| compound | case | functional | remark | BDE at 0 K [eV] |
|---|---|---|---|---|
| the gas-phase dissociation Si(OtBu)3 → Si(OtBu)2 + OtBu | - | PBE0-D3(BJ)//ωB97X-D3(BJ) | not checked against measurements | 2.97 |
| reaction ZnCl(OSiH3)(g) → ZnCl(g) + SiH3O(g) | - | PBE0-D3(BJ)//ωB97X-D3(BJ) | not checked against measurements | 4.17 |
| gas-phase dissociation Hf(OMe)4(AsH3) → Hf(OMe)3(AsH3) + OCH3 | - | B2GP-PLYP-D3(BJ)//ωB97X-D3(BJ) | not checked against measurements | 5.13 |
| gas-phase dissociation AlMe2(NH2) → AlMe(NH2) + CH3 | - | CCSD(T)//ωB97X-D3(BJ) | not checked against measurements | 3.58 |
| AsHBr + H channel of gas-phase AsH2Br dissociation | - | ωB97M-V//ωB97X-D3(BJ) | not checked against measurements | 2.91 |
| gas-phase dissociation HfF4(py) → HfF4 + pyridine | py: pyridine | B2GP-PLYP-D3(BJ)//ωB97X-D3(BJ) | not checked against measurements | 1.21 |
| reaction SnH(NH2)2(g) → SnH(NH2)(g) + NH2(g) | - | B2GP-PLYP-D3(BJ)//ωB97X-D3(BJ) | not checked against measurements | 1.51 |
| the gas-phase dissociation IrF3(NH2) → IrF2(NH2) + F | - | B2GP-PLYP-D3(BJ)//ωB97X-D3(BJ) | not checked against measurements | 3.43 |
| gas-phase dissociation tmeda → (CH3)2NCHCH2N(CH3)2 + H | parent molecule: tetramethylethylenediamine | CCSD(T)//ωB97X-D3(BJ) | not checked against measurements | 3.81 |
| gas-phase dissociation SnH2(iPr) → SnH2 + iPr | - | CCSD(T)//ωB97X-D3(BJ) | not checked against measurements | 1.43 |
| SnCl3(PH3) + Cl channel of gas-phase SnCl4(PH3) dissociation | - | B2GP-PLYP-D3(BJ)//ωB97X-D3(BJ) | not checked against measurements | 3.39 |
| the gas-phase dissociation AsF2 → AsF + F | - | CCSD(T)//ωB97X-D3(BJ) | not checked against measurements | 4.54 |